DFT results

Ge2KLiS6Y2 (P21/m)
functional: r2SCAN+rVV10
bulk modulus: 28 GPa

CoSbSe (Pmn21)
functional: r2SCAN+D3
bulk modulus: 116 GPa

MgScTe2 (R-3m)
functional: r2SCAN
bulk modulus: 55 GPa

Er2OS2 (P21/c)
functional: r2SCAN
bulk modulus: 103 GPa

Ga2Ru4SnZn (P4/mmm)
functional: r2SCAN+rVV10
bulk modulus: 219 GPa

BeHgTe6Zn4 (P-421m)
functional: r2SCAN+rVV10
bulk modulus: 52 GPa

AsRh2Si (Pmn21)
functional: r2SCAN
bulk modulus: 191 GPa

Ba3Se5V (Pnma)
functional: r2SCAN+rVV10
bulk modulus: 40 GPa